Calculated properties

When C2H9N4O5P (P-1) is calculated with r²SCAN+rVV10, the elastic modulus c24 is 5.2 GPa, the elastic modulus c25 is 4.5 GPa, the elastic modulus c26 is 10.8 GPa, the elastic modulus c34 is 4.9 GPa, the elastic modulus c35 is 2.3 GPa and the elastic modulus c36 is 0.4 GPa.